| crystal | symmetry | functional | alloy formation enthalpy from the C2/m parent compounds Sr$_{2}$MgGa$_{2}$As$_{4}$ and Ba$_{2}$MgGa$_{2}$As$_{4}$ [meV per atom] |
|---|---|---|---|
| monoclinic BaSrMgGa$_{2}$As$_{4}$ | Cm, monoclinic | r²SCAN | 4.025 |